compound & space group & method & density of states within about 0.2 eV of the Fermi energy [states/eV per atom] & Fermi velocity averaged over the Fermi surface [10⁵ m/s] & spin polarization near E$_F$ [%] & maximum local spin moment [Bohr magnetons] \\
\hline
cubic MnFe$_2$Si & Fm-3m, #225 & DFT-PBE & 0.996 & 1.323 & 98.39 & 2.396 \\